Calculated properties

r²SCAN+rVV10 predicts that single Rh atom on unsupported 1H-phase MoS2 monolayer with a Mo vacancy and three of the S atoms bonded to it also missing, cut from the upper face (remark: this method missed its lab check; the top is a crossing of two electronic states) has an energy relative to the free atom (at the transition state for passing through) of -6.51 eV, an energy relative to bulk Rh (at the transition state for passing through) of -0.73 eV and an energy relative to an adatom on the pristine sheet (at the transition state for passing through) of -3.53 eV. r²SCAN+rVV10 gives one indium atom on an unsupported 1T-TiS2 monolayer with two sulfur vacancies, one on each side, at the closest possible distance (remark: this method missed its lab check; includes a lasting relaxation of the sheet; the empty opening is metastable) an energy relative to the free atom (at the transition state for passing through) of -1.22 eV, an energy relative to bulk In (at the transition state for passing through) of 1.42 eV and an energy relative to an adatom on the pristine sheet (at the transition state for passing through) of 1.75 eV. rev-vdW-DF2 on r²SCAN+rVV10 geometries gives one Br atom on defective freestanding ML h-BN (single V_N) (the relaxed defect's two sides differ, and one is called the upper) (remark: r2SCAN+rVV10 missed the one such barrier measured; partly strain, at r2SCAN+rVV10's lattice constant) an energy relative to the free atom (at the transition state for passing through) of 2.68 eV, an energy relative to ½ Br2 (at the transition state for passing through) of 3.92 eV and an energy relative to an adatom on the pristine sheet (at the transition state for passing through) of 3.27 eV. r²SCAN+rVV10 predicts that single Ni atom on freestanding monolayer 1H-WSe2 with a V_W defect (remark: this method missed its lab check; the saddle is unconfirmed) has an energy relative to the free atom (at the transition state for passing through) of -6.65 eV, an energy relative to bulk Ni (at the transition state for passing through) of -1.80 eV and an energy relative to an adatom on the pristine sheet (at the transition state for passing through) of -4.05 eV.